Compound  Symmetry  Case  expt.  Theory  Remark  Result
In2Ga2P2SbAs  Cm  -  -  r2SCAN meta-GGA  -  volume 25.6 Å3/atom
MoW2VS8  #156  -  -  TPSS  -  magnetization M 0.07 μB/atom
CuCd2GaS4  I-42m  -  -  PET-MAD-S 1.6 (machine-learned potential)  -  volume 21.8 Å3/atom
AlNi2Co  #160  -  -  PET-OMat-S (machine-learned potential)  without LO-TO splitting  highest optical phonon frequency at Γ 357 cm-1
CuNiO2  P4/mmm  -  CuNiO2 (phase not stated): band gap = 2.4 eV (sol-gel film on p-Si)  DFT (PBE)  doubtful  calculated energy gap 0.00 eV
ordered Zr0.5Ti0.5N  #187  (0001)-plane biaxial strain: +1.5%, cell clamped out of plane  -  DFT (PBE)  -  calculated energy gap 0.00 eV
LaAu3SiAl  #10  uniaxial strain ∥ [100]: -4.5%, transverse dimensions constant  -  PET-MAD-S 1.6 (machine-learned potential)  -  strain energy Es 21.14 meV per atom; uniaxial stress (tension positive) -8.253 GPa
niobium pentoxide (Nb2O5)  #59  -  Nb2O5 (phase not stated): band gap = 3.4 eV (approximate)  HSE06@PBE  -  calculated energy gap 4.08 eV
NbLaBa2O6  #12  (001)-plane biaxial strain: -3.6%, cell clamped out of plane  -  r2SCAN meta-GGA  without LO-TO splitting  highest optical phonon frequency at Γ 820 cm-1
Ca2K2Cl5Br  #65  -  -  rev-vdW-DF2  doubtful  hole effective mass (harmonic mean over directions) 1.627 m₀
ordered Sc0.75In0.25N  #139  -  -  PET-MAD-S 1.6 (machine-learned potential)  -  single-crystal elastic constant C44 154.0 GPa; isotropic Poisson ratio (VRH) 0.206; longitudinal wave velocity of the polycrystalline aggregate 8.287 km/s; transverse sound velocity vt of the polycrystalline aggregate 5.044 km/s; θD from elastic constants 731.6 K
MgSnZn2O4  C2/m  -  -  SevenNet-l3i5 (machine-learned potential)  -  frequency of the lowest Γ-point optical mode (negative values denote imaginary frequencies) -71.23 cm-1